Sc2YAl2N5 [R3m], +3% (0001) biaxial strain | DFT (r2SCAN) (remark: without LO-TO splitting) | highest zone-center phonon frequency: 680 cm⁻¹
LiSc2TaO6 [R3] | hybrid DFT (HSE06) (remark: without LO-TO splitting) | highest zone-center phonon frequency: 762 cm⁻¹
rock-salt InTe | DFT (r2SCAN) (remark: without LO-TO splitting) | highest zone-center phonon frequency: 82 cm⁻¹
Ga2AlInAs3Sb [Cm], +1% biaxial strain in the (100) plane | DFT-PBEsol (remark: without LO-TO splitting) | highest zone-center phonon frequency: 341 cm⁻¹
Ti4NiCu [P4/mmm] | DFT (r2SCAN) (remark: without LO-TO splitting) | highest zone-center phonon frequency: 317 cm⁻¹
MgCu2HfTe4 [I-42m], -3% (001) biaxial strain | DFT-PBEsol (remark: without LO-TO splitting) | highest zone-center phonon frequency: 260 cm⁻¹
Cr2Mn3Al [P4/mmm], +1.5% (001) biaxial strain | DFT (r2SCAN) (remark: without LO-TO splitting) | highest zone-center phonon frequency: 392 cm⁻¹
Mg6NbV2Pb3 [C2/m] | DFT-PBEsol (remark: without LO-TO splitting) | highest zone-center phonon frequency: 290 cm⁻¹
BaAgSeF [P4/nmm] | DFT (LDA) (remark: without LO-TO splitting) | highest zone-center phonon frequency: 276 cm⁻¹
ZrGe2O6 [P-31m] | DFT-PBEsol (remark: without LO-TO splitting) | highest zone-center phonon frequency: 744 cm⁻¹
Ga2Al2As3Bi [Fmm2] | DFT (r2SCAN) (remark: without LO-TO splitting) | highest zone-center phonon frequency: 357 cm⁻¹
Cr3Ge [Pm-3n], (001)-plane biaxial strain: -3%, cell clamped out of plane | DFT (r2SCAN) (remark: without LO-TO splitting) | highest zone-center phonon frequency: 381 cm⁻¹